r²SCAN predicts that the (110) surface of tetragonal intermetallic Mg4MnPd5 in P4/mmm (thickness t = 6.4 Å) (remark: not the ground state) has a spin polarization around the Fermi energy of -6.08 % and a largest on-site spin moment of 4.401 μB.

GGA-PBEsol predicts that the (001) surface of PtNi2 in I41/amd (5.5 Å film) (remark: doubtful) has a spin polarization around the Fermi energy of -56.34 %.

GGA-PBEsol predicts that a (110) film of EuIn4 (about 9 Å thick, with Sn for the outermost In) has a spin polarization around the Fermi energy of 47.85 % and a largest on-site spin moment of 6.922 μB.

r²SCAN gives Te_P (site 1 of 3) in hexagonal zirconium cobalt phosphide (Zr2Co12P7) in P-6 (1 out of 14) (remark: doubtful: the average over energy may be far from the value at the Fermi level itself, and can even change the other way) a spin polarization around the Fermi energy of 22.72 %.